Simulation summary

When SnGe12C3 (Pm) is calculated with r2SCAN, the C-site bond length averaged over the 4 nearest neighbours is 2.113 Å.

We ran r2SCAN on C5Ge4Si7 (Pm) and found that its C-site bond length averaged over the 4 nearest neighbours is 1.829 Å.

When ordered Sn₀.₅Ge₀.₅C₂ (Cm) is calculated with r2SCAN, the C-site bond length averaged over the 4 nearest neighbours is 1.802 Å.

When Sn6Ge7C3 (Pm) is calculated with r2SCAN, the C-site bond length averaged over the 4 nearest neighbours is 2.121 Å.